With LAK, we obtain for Zr2CS MAX phase (P63/mmc) an average DOS within approximately ±0.2 eV of the Fermi level of 0.210 states/eV per atom.
With GGA-PBE, we obtain for ZrHfSiGe (Pmmm) (on the lattice of ZrTiSiGe) an average DOS within approximately ±0.2 eV of the Fermi level of 0.415 states/eV per atom and a ⟨v_F⟩ of 4.235 10⁵ m/s.
With vdW-DF-C09, we obtain for HfZrTi2Si4 (Pmmm) (at 3 GPa) an average DOS within approximately ±0.2 eV of the Fermi level of 0.499 states/eV per atom.
With GGA-PBE, we obtain for CuPt-ordered Ga2AsSb (R3m) (at 6 GPa) an average DOS within approximately ±0.2 eV of the Fermi level of 0.016 states/eV per atom.
Calculations on MgPd3 (Cmmm) (-1.2% uniaxial strain along [001]) with vdW-DF-C09 (remark: doubtful: the average over energy may be far from the value at the Fermi level itself, and can even change the other way) yield an average DOS within approximately ±0.2 eV of the Fermi level of 0.672 states/eV per atom and a ⟨v_F⟩ of 4.231 10⁵ m/s.
With GGA-PBEsol, we obtain for Pb3SiGe4 (P3m1) an average DOS within approximately ±0.2 eV of the Fermi level of 0.340 states/eV per atom.
Calculations on TaWCrC (P-3m1) (-1.2% uniaxial strain along [0001]) with DFT-LDA yield an average DOS within approximately ±0.2 eV of the Fermi level of 0.784 states/eV per atom, a total energy per atom referenced to zero strain of 2.248 meV per atom and a uniaxial normal stress (compression negative) of -4.238 GPa.
With WC, we obtain for HfNbO4 (Cmmm) an average DOS within approximately ±0.2 eV of the Fermi level of 0.471 states/eV per atom.
With GGA-PBE, we obtain for FeB-type TiSi (Pnma) (+2.4% uniaxial strain along [001]) an average DOS within approximately ±0.2 eV of the Fermi level of 0.325 states/eV per atom.
Calculations on 1T-NbTe2 (P-3m1) with vdW-DF-C09 yield an average DOS within approximately ±0.2 eV of the Fermi level of 0.673 states/eV per atom and a ⟨v_F⟩ of 4.387 10⁵ m/s.
With GGA-PBE, we obtain for bcc Ag an average DOS within approximately ±0.2 eV of the Fermi level of 0.287 states/eV per atom, a ⟨v_F⟩ of 13.73 10⁵ m/s, an elastic stiffness constant C11 of 82.75 GPa, an elastic stiffness constant C12 of 91.38 GPa and an elastic stiffness constant C44 of 53.57 GPa.
Calculations on GaBNSb (R3m) with rev-vdW-DF2 (remark: doubtful) yield an average DOS within approximately ±0.2 eV of the Fermi level of 0.133 states/eV per atom.
Calculations on TaNbSe3 (P21/m) with RPBE yield an average DOS within approximately ±0.2 eV of the Fermi level of 0.443 states/eV per atom.
Calculations on Ga2Se2Te (R3m) (on the lattice of Sb2Se2Te) with r²SCAN+rVV10 (remark: doubtful) yield an average DOS within approximately ±0.2 eV of the Fermi level of 0.308 states/eV per atom.
With GGA-PBE, we obtain for Au3Cd2 (C2/m) (-1% uniaxial strain along [010]) an average DOS within approximately ±0.2 eV of the Fermi level of 0.260 states/eV per atom.
Calculations on VNbS4 (Cmmm) with GGA-PBE yield an average DOS within approximately ±0.2 eV of the Fermi level of 0.657 states/eV per atom.
With r²SCAN+rVV10, we obtain for VMoTe4 (P-6m2) (on the lattice of TaMoTe4) an average DOS within approximately ±0.2 eV of the Fermi level of 0.135 states/eV per atom, a spin polarization P close to the Fermi level of 49.48 % and a maximum atom-resolved spin moment of 1.257 μB.
Calculations on IrCu2Al (R3m) (at 2.5 GPa) with r2SCAN meta-GGA yield an average DOS within approximately ±0.2 eV of the Fermi level of 0.423 states/eV per atom.
With GGA-PBEsol, we obtain for ScAs (Fm-3m) (on the lattice of HoAs) an average DOS within approximately ±0.2 eV of the Fermi level of 0.139 states/eV per atom.
With r2SCAN meta-GGA, we obtain for Au an average DOS within approximately ±0.2 eV of the Fermi level of 0.271 states/eV per atom, a ⟨v_F⟩ of 14.21 10⁵ m/s, an arithmetic mean of the Voigt and Reuss shear moduli of 18.77 GPa, a modulus of elasticity (Hill average) of 54.13 GPa, an elastic stiffness constant C11 of 170.5 GPa and an elastic stiffness constant C12 of 148.2 GPa. Experimentally, Au (Fm-3m) has a shear modulus of 27.5 GPa, a Young's modulus of 78.5 GPa (fcc), a C11 of 192.3 GPa (single crystal, 300 K, adiabatic) and a C12 of 163.8 GPa (fcc, single crystal, 298 K).
Calculations on TiMo (Cmmm) with optB88-vdW yield an average DOS within approximately ±0.2 eV of the Fermi level of 1.155 states/eV per atom, a ⟨v_F⟩ of 4.612 10⁵ m/s, an arithmetic mean of the Voigt and Reuss shear moduli of 46.32 GPa and a modulus of elasticity (Hill average) of 128.0 GPa.
With r2SCAN meta-GGA, we obtain for Ti3CrN4 (C2/m) an average DOS within approximately ±0.2 eV of the Fermi level of 0.434 states/eV per atom, a spin polarization P close to the Fermi level of 0.27 % and a maximum atom-resolved spin moment of 1.982 μB.
Calculations on NbO2 (I41/amd) (+3% biaxial strain in the (001) plane, other dimensions held) with WC yield an average DOS within approximately ±0.2 eV of the Fermi level of 0.322 states/eV per atom.
With WC, we obtain for PbSrNb2O6 (P4/mmm) an average DOS within approximately ±0.2 eV of the Fermi level of 0.316 states/eV per atom.
With GGA-PBEsol, we obtain for PdNiSi2 (Pmn21) (-0.5% uniaxial strain along [001]) an average DOS within approximately ±0.2 eV of the Fermi level of 0.284 states/eV per atom, a total energy per atom referenced to zero strain of 0.109 meV per atom and a uniaxial normal stress (compression negative) of -0.613 GPa.
With PW91, we obtain for Li3Pb (Fm-3m) an average DOS within approximately ±0.2 eV of the Fermi level of 0.332 states/eV per atom, a ⟨v_F⟩ of 8.175 10⁵ m/s, an arithmetic mean of the Voigt and Reuss shear moduli of 16.67 GPa, a modulus of elasticity (Hill average) of 41.25 GPa, an elastic stiffness constant C11 of 34.25 GPa and an elastic stiffness constant C12 of 22.12 GPa.
Calculations on PtSn4-type IrSn4 with GGA-PBE yield an average DOS within approximately ±0.2 eV of the Fermi level of 0.399 states/eV per atom.
Calculations on Ta2TiVC4 (P2/m) (+2% biaxial strain in the (010) plane) with rev-vdW-DF2 yield an average DOS within approximately ±0.2 eV of the Fermi level of 0.405 states/eV per atom.
Calculations on Ni3Cu3Ge2 (R3m) (at 3 GPa) with DFT-LDA yield an average DOS within approximately ±0.2 eV of the Fermi level of 0.445 states/eV per atom.
With GGA-PBE, we obtain for TaWMo (Fmm2) (+1.5% uniaxial strain along [100]) an average DOS within approximately ±0.2 eV of the Fermi level of 0.497 states/eV per atom, a ⟨v_F⟩ of 7.280 10⁵ m/s, a total energy per atom referenced to zero strain of 3.732 meV per atom and a uniaxial normal stress (compression negative) of 4.784 GPa.
Calculations on ReTe2 (P63/mmc) with rev-vdW-DF2 yield an average DOS within approximately ±0.2 eV of the Fermi level of 0.902 states/eV per atom.
Calculations on Na2AuAgZn2 (P-6m2) with GGA-PBEsol yield an average DOS within approximately ±0.2 eV of the Fermi level of 0.325 states/eV per atom.